Calculated properties

amorphous In-Ga-Zn oxide (In:Ga:Zn = 2:3:1), O atom (bonded to 2 In and 2 Ga; to 1 In, 1 Ga and 1 Zn without the defect; 2.94 Å from the defect) at an O vacancy with one H 3.4 Å away (charge -1; as H on metal; the missing O was bonded to 2 In, 1 Ga and 1 Zn; the metals nearest to the vacant site are In at 1.5 Å, In at 1.8 Å, In at 2.6 Å, In at 2.8 Å and Ga at 3.4 Å) by LAK on r2SCAN geometries (remark: such values missed their lab check; a learned potential made the glass; metals trap two of the electrons, and in HSE06 such forms are almost never as stable as charge +1) -> ¹⁷O C_Q 3.43 MHz
OH/H-terminated Ge(100)-(2×1) (one of each per dimer, all OH on the same side of the dimer row), O atom (in CHO; bonded to C, and to Ge of the surface) of reacted CO (turned into CHO2 (with OH from the slab, on Ge)), θ = 0.78 nm⁻² by HSE06 ΔSCF on r2SCAN+rVV10 geometries (remark: not checked against measurements; other products may be lower) -> O 1s core-level shift (CLS) from the line of O bound to C in gas-phase CO -5.49 eV
the reaction Ti(CH3)2Cp2* → Ti(CH3)Cp2* + CH3* on Si-terminated C54-TiSi2(111) precovered with 8.8 Cl per nm², 1.82 nm² cell by RPBE//rev-vdW-DF2 (remark: the barrier may be far too high, as the path may not begin at the reactant's lowest pose; the surface itself rearranges; counts from the reactant's rearranged layer; the top may be too high, as its layer is in a higher form than the reactant's; may include a further rebuilding of the surface; any barrier to entering the layer is left out; no saddle, and the path may rise further) -> top of the proposed energy profile, with the gas-phase reactant as the zero of energy 1.65 eV
cubic Mo in Im-3m, Ir impurity by RPBE on r2SCAN geometries (remark: the same calculation in r2SCAN missed its lab check on differences between solutes) -> equilibrium activation energy for diffusion by the vacancy mechanism, relative to its most stable site 3.37 eV
Pt on Ta's site in amorphous Ta50N32O18, mean over sites by RPBE on r2SCAN geometries (remark: not checked against measurements; a learned potential made the glass) -> substitution energy with bulk Pt and bulk Ta as reference states 0.85 eV
α-quartz SiO2(0001) with 9.7 geminal silanols per nm² after substituting Cl for 9.7 OH per nm², one impact of a neutral 50 eV Ar atom, normal impact, in-plane distance from the aim point 1.93 Å for Cl (height 0.7 Å) and 0.54 Å for O (depth 1.4 Å), sample at 0 K, depths referenced to the topmost host atom, negative outward by r2SCAN molecular dynamics (remark: one trajectory, not a mean) -> projectile–nearest-atom separation at 26.5 fs 1.57 Å, projectile–nearest-atom separation at 30.4 fs 1.42 Å, projectile–nearest-atom separation at 78.4 fs 2.58 Å, projectile–nearest-atom separation at 226.3 fs 2.72 Å, projectile–nearest-atom separation at 423.1 fs 2.84 Å, projectile–nearest-atom separation at 588.7 fs 2.77 Å
hexagonal Zr4Al3 in P6/mmm, C at a vacancy of Al near Al on Zr's site, one Zr(2d) atom replaced by DFT (PBEsol) (remark: not checked against measurements) -> formation energy above that of the most favorable C site, at the Zr-rich extreme where the formation energy of a native defect falls to zero 3.04 eV, formation energy above that of the most favorable C site, at the Al-rich extreme where the formation energy of a native defect falls to zero 1.85 eV, relative formation energy of C (most stable site = 0) at chemical potentials midway between the two limits 2.44 eV
hydroxylated monoclinic HfO2(-111) slab carrying 2.3 terminal OH groups, 2.3 bridging OH groups and 2.3 H2O molecules per square nanometer of surface, C atom (in C12H33HfN4; bonded to 3 H and C; one of 4 alike) of reacted Hf(NEtMe)4 (turned into C12H33HfN4 (with H from the slab, on Hf and O)), θ = 0.76 nm⁻² by PBEsol ΔSCF on r2SCAN+rVV10 geometries (remark: its lab check passed, but had no case like this; other products may be lower) -> BE(C 1s) relative to E_vac of the surface prior to adsorption (single-line experimental calibration) 289.73 eV